Calculated properties

At the r2SCAN+rVV10 level, perovskite-structured SrHfO3 (coherently strained (001) film, biaxial ε∥ = -2%, P21/m symmetry) (remark: not checked against measurements) shows a share of O in the valence band edge of 0.93, a share of Hf in the valence band edge of 0.06, a share of Hf in the conduction band edge of 0.81, a share of Sr in the conduction band edge of 0.12 and a share of O in the conduction band edge of 0.07.
At the r2SCAN+rVV10 level, rutile TiO2 with 1 Y_Ti and 1 H_i per 8-f.u. cell (most stable configuration found, fully relaxed cell, P1 symmetry) (remark: not checked against measurements) shows a share of O in the valence band edge of 0.98, a share of Ti in the conduction band edge of 0.95 and a share of O in the conduction band edge of 0.05.
At the r2SCAN+rVV10 level, an anatase TiO2 supercell of 8 formula units with 1 La and 1 Sb substituting for Ti (most stable configuration found, fully relaxed cell, P1 symmetry) (remark: not checked against measurements) shows a share of O in the valence band edge of 0.91, a share of Ti in the valence band edge of 0.08 and a share of Ti in the conduction band edge of 0.97.
At the r2SCAN+rVV10 level, the 8-formula-unit CaTiO3 perovskite supercell with 3 Zr substituted for Ti (one SQS supercell relaxed to zero stress, P1 symmetry) (remark: not checked against measurements) shows a share of O in the valence band edge of 0.96, a share of Ti in the conduction band edge of 0.92 and a share of O in the conduction band edge of 0.06.
At the r2SCAN+rVV10 level, TiO2 in the rutile structure with Ti partially replaced by Al and Ta (1 and 1, respectively, in 16 formula units) (lowest arrangement found, stress-free, space group Fmmm) (remark: not checked against measurements) shows a share of O in the valence band edge of 0.98 and a share of Ti in the conduction band edge of 0.95.
At the r2SCAN+rVV10 level, perovskite-structured CaHfO3 (coherently strained (111) film, biaxial ε∥ = -2%, P21/c symmetry) (remark: not checked against measurements) shows a share of O in the valence band edge of 0.94, a share of Hf in the valence band edge of 0.05, a share of Hf in the conduction band edge of 0.83, a share of Ca in the conduction band edge of 0.10 and a share of O in the conduction band edge of 0.08.
According to r2SCAN+rVV10, Ruddlesden-Popper Sr3Ti2O7 with 4 Sr replaced by Pb per 2 formula units (lowest in energy of the arrangements tried, relaxed to σij = 0, C2/m space group) (remark: not checked against measurements; functionals give different space groups) has a share of O in the valence band edge of 0.76, a share of Pb in the valence band edge of 0.22, a share of Ti in the conduction band edge of 0.92 and a share of O in the conduction band edge of 0.06.
At the r2SCAN+rVV10 level, rutile TiO2 with 1 Mg for Ti and 2 interstitial H in 16 formula units (lowest arrangement found, stress-free, space group P-1) (remark: not checked against measurements; the rutile cell can't hold a distortion that may lower it) shows a share of O in the valence band edge of 0.97, a share of Ti in the conduction band edge of 0.95 and a share of O in the conduction band edge of 0.05.
At the r2SCAN+rVV10 level, an anatase cell of 8 TiO2 units in which erbium replaces 1 of the titanium atoms and fluorine replaces 1 of the oxygen atoms (lowest arrangement found, stress-free, space group Cmm2) (remark: not checked against measurements; 4f levels left out) shows a share of O in the valence band edge of 0.94 and a share of Ti in the conduction band edge of 0.98.
At the r2SCAN+rVV10 level, rutile-phase TiO2 containing 2 La in place of Ti and 1 vacant O site per 8 formula units ((001) film, biaxial strain ε = +2%, minimum-energy configuration among those sampled, P1) (remark: not checked against measurements; the rutile cell is partly reconstructed) shows a share of O in the valence band edge of 0.96, a share of Ti in the conduction band edge of 0.89 and a share of O in the conduction band edge of 0.10.
At the r2SCAN+rVV10 level, perovskite SrTiO3 with 1 Ga substituting for Ti and 1 H interstitial per 4 formula units (min-energy config. found, stress = 0, SG Pm) (remark: not checked against measurements) shows a share of O in the valence band edge of 0.98 and a share of Ti in the conduction band edge of 0.93.
At the r2SCAN+rVV10 level, RP-structured Ca2TiO4 (coherently strained (001) film, biaxial ε∥ = +2%, P42/ncm symmetry) (remark: not checked against measurements) shows a share of O in the valence band edge of 0.95 and a share of Ti in the conduction band edge of 0.94.
At the r2SCAN+rVV10 level, an anatase TiO2 supercell of 16 formula units with 1 Mg and 2 Ta substituting for Ti (lowest in energy of the arrangements tried, relaxed to σij = 0, P-4m2 space group) (remark: not checked against measurements) shows a share of O in the valence band edge of 0.96 and a share of Ti in the conduction band edge of 0.97.
At the r2SCAN+rVV10 level, the 8-formula-unit SrTiO3 perovskite supercell with 4 Ba substituted for Sr (one quasi-random cell, (001) film at +1% biaxial strain, space group Ama2) (remark: not checked against measurements; for one orientation of the dopants) shows a share of O in the valence band edge of 0.99, a share of Ti in the conduction band edge of 0.93 and a share of O in the conduction band edge of 0.05.
At the r2SCAN+rVV10 level, rutile TiO2 with 1 Al for Ti and 1 Ta for Ti in 8 formula units (lowest arrangement found, (110) film clamped to the lattice of RuO2, space group Cm) (remark: not checked against measurements; for one orientation of the dopants) shows a share of O in the valence band edge of 1, a share of Ti in the conduction band edge of 0.90 and a share of O in the conduction band edge of 0.05.
At the r2SCAN+rVV10 level, an anatase cell of 8 TiO2 units in which scandium replaces 1 of the titanium atoms and chlorine replaces 1 of the oxygen atoms (most stable configuration found, fully relaxed cell, P1 symmetry) (remark: not checked against measurements; functionals give different space groups) shows a share of O in the valence band edge of 0.93 and a share of Ti in the conduction band edge of 0.97.
At the r2SCAN+rVV10 level, rutile TiO2 with 2 Y_Ti and 2 H_i per 8-f.u. cell (lowest arrangement found, stress-free, space group Ima2) (remark: not checked against measurements) shows a share of O in the valence band edge of 0.98, a share of Ti in the conduction band edge of 0.89 and a share of O in the conduction band edge of 0.08.
At the r2SCAN+rVV10 level, perovskite-structured LaLuO3 (coherently strained (001) film, biaxial ε∥ = +3%, P21/m symmetry) (remark: not checked against measurements; 4f levels left out) shows a share of O in the valence band edge of 0.87, a share of Lu in the valence band edge of 0.08, a share of La in the valence band edge of 0.05, a share of La in the conduction band edge of 0.74 and a share of Lu in the conduction band edge of 0.24.
At the r2SCAN+rVV10 level, TiO2 in its rutile form (coherently strained (001) film, biaxial ε∥ = +3%, I-4 symmetry) (remark: not checked against measurements) shows a share of O in the valence band edge of 0.94, a share of Ti in the valence band edge of 0.06 and a share of Ti in the conduction band edge of 0.96.
At the r2SCAN+rVV10 level, anatase TiO2 with 3 Sn for Ti in 8 formula units (one quasi-random cell, stress-free, space group P2) (remark: not checked against measurements) shows a share of O in the valence band edge of 0.96 and a share of Ti in the conduction band edge of 0.98.
According to r2SCAN+rVV10, TiO2 in the rutile structure with Zr occupying 3 of the Ti sites in 8 formula units (one special quasirandom structure, stress-free, monoclinic Cm) (remark: not checked against measurements) has a share of O in the valence band edge of 0.99, a share of Ti in the conduction band edge of 0.90 and a share of O in the conduction band edge of 0.07.
At the r2SCAN+rVV10 level, perovskite SrTiO3 ((111) film clamped to the lattice of SrIrO3, space group Cc) (remark: not checked against measurements) shows a share of O in the valence band edge of 0.98, a share of Ti in the conduction band edge of 0.92 and a share of O in the conduction band edge of 0.05.
At the r2SCAN+rVV10 level, perovskite SrTiO3 with 1 In for Ti and 1 F for O in 4 formula units (lowest arrangement found, stress-free, space group P1) (remark: not checked against measurements) shows a share of O in the valence band edge of 0.97, a share of Ti in the conduction band edge of 0.91 and a share of O in the conduction band edge of 0.06.
At the r2SCAN+rVV10 level, RP-structured Sr2HfO4 (coherently strained (001) film, biaxial ε∥ = 0%, P42/ncm symmetry) (remark: not checked against measurements) shows a share of O in the valence band edge of 0.93, a share of Sr in the valence band edge of 0.05, a share of Hf in the conduction band edge of 0.81 and a share of Sr in the conduction band edge of 0.15.